Calculated properties

compound, space group, case, method, remark, result, experiment
Ta5VCN2, "P3m1, #156", -, PBEsol, -, Voigt–Reuss–Hill shear modulus 133.0 GPa; E_VRH 343.3 GPa; C11 468.5 GPa; C12 151.7 GPa; C13 187.0 GPa; C33 469.0 GPa, -
Ta-V compound Ta5V, "P4/mmm, #123", -, MS2, -, density of states within about 0.4 eV of the Fermi energy 1.406 states/eV per atom, -
carbon dioxide, "Pna21, #33", -, PBEsol, -, "lowest zone-centre optic mode frequency (negative when imaginary) 267.3 1/cm; average κ_L at 300 K 68.49 W m-1 K-1; mean phonon thermal conductivity κ_ph at 300 K, excluding phonon-isotope scattering 68.72 W m-1 K-1", -
Fe3GaSb2, P6/mmm, -, PBEsol, -, polycrystalline shear wave velocity 2.549 km/s; Debye temperature Θ_D from the average sound velocity 336.4 K, -
ZrNb5N6 (zirconium niobium nitride), "R32, #155", -, OFR2, -, density of states within about 0.4 eV of the Fermi energy 0.314 states/eV per atom, -
Rb4H4TeSSe2, "Cm, #8", fixed Cs4H4TeSSe2 cell, r2SCAN, -, average nearest-neighbour interatomic distance 2.114 Å; average distance from the Rb site to its first coordination shell 3.719 Å, -
Ba2CaMgZn2Se6, "C2/m, #12", -, PBEsol, -, theoretical minimum vertical band gap 2.014 eV, -
SrCuGa2Sn, Imm2, on the lattice of SrAuGa2Sn, LDA, -, density of states within about 0.2 eV of the Fermi energy 0.352 states/eV per atom, -
Ti-Pt-Ni-Al compound TiPtNiAl, "F-43m, #216", -, PBEsol, -, B_0 193 GPa, -
Ca2HfZrP4 (calcium hafnium zirconium phosphide), "P2/m, #10", -, vdW-DF2, -, formation enthalpy -1.38 eV per atom, -
Tl2SBr5Cl, "I4mm, #107", -, PBEsol, -, conduction-band effective mass 0.32 m_e, -
ruthenium aluminide, "R-3m, #166", -, LDA, -, density of states within about 0.4 eV of the Fermi energy 0.754 states/eV per atom, -
dinickel silicide, "P-62m, #189", -, PBEsol, -, theoretical E_g 0.00 eV, "Ni2Si (Pnma): band gap = 0 eV (metallic, no gap)"
Ti4N, Pm-3m, -, PBEsol, -, B_0 170 GPa, -
Ga4Sn2TeS, "I-4, #82", -, r2SCAN, -, volume 27.4 Å³/atom, -
Fe-Au-Bi compound FeAuBi3, "P21/m, #11", -, HISS, doubtful, density of states within about 0.2 eV of the Fermi energy 0.326 states/eV per atom, -